Calculated properties

[r²SCAN+rVV10] bare W(110), MoOCl4 adsorbed on a full inhibitor layer of (dimethylamino)trimethylsilane (bound by SiMe3(NMe2) → SiC5H14N* + ½ H2; 2.0 per nm²), 1.48 nm² cell (remark: the inhibitors move aside, over an unknown barrier): shortest distance from the molecule's Cl to the surface's W = 2.44 Å, shortest distance from the molecule's O to the surface's W = 1.85 Å, shortest distance from the molecule's Mo to the surface's W = 2.59 Å, elevation of the precursor's Mo above the highest non-hydrogen atom of the undisturbed layer = -2.6 Å, adsorbate net charge from Bader analysis = -2.25 e